Calculated properties

formula & case & method & remark & result \\
\hline
N_O point defect close to the interface of amorphous Al2O3 on amorphous InGaZnO4 & 5.2 Å into the amorphous Al2O3 from interface 2, at a site bonded to 3 Al & HISS & one site in one model; shallow levels aren't counted; a nearby site is lower; a lower state of another sort isn't counted; includes a wider rearrangement of the stack; a more oxidized form may be more stable & lowest-formation-energy charge state with the Fermi level at the valence band edge of amorphous InGaZnO4 5 e; q(E_F = E_CBM), a-InGaZnO4 -1 e \\
oxygen vacancy after NH addition in the near-interface region of an all-amorphous SiO2-on-InGaZnO4 stack (model #2) & 0.5 Å into the amorphous InGaZnO4 from interface 1 & HISS & one site in one model; shallow levels aren't counted; the passivant doesn't stay bonded at the defect; includes a wider rearrangement of the stack; a more oxidized form may be more stable; a charge that is stable in HSE06 wasn't tried in r2SCAN & lowest-formation-energy charge state with the Fermi level at the valence band edge of amorphous InGaZnO4 6 e \\